Calculated properties

DD-PBE0 on HSE06 geometries run on α-quartz SiO2 (P3221), interstitial F next to interstitial H, charge -1, spin 1/2, about C1 symmetry, nucleus: H with 1 Si at 2.18 Å and 3 O at 2.29 to 2.43 Å, part of the defect and with the most spin (remark: this charge is never the stable one) finished: isotropic ¹H hyperfine coupling a = 1420 MHz, axial ¹H hyperfine coupling b (A∥ = a + 2b) = 3.23 MHz, net spin on the atom (in its Voronoi cell) = 0.827 electrons